ordered InSb₂O₄Br₀.₅Cl₀.₅ in I4/mmm by PBEsol (remark: doubtful: the cell and its end members may not have kept one structure) -> mixing energy relative to InSb₂O₄Br and InSb₂O₄Cl in the P4/mmm structure 1.894 meV per atom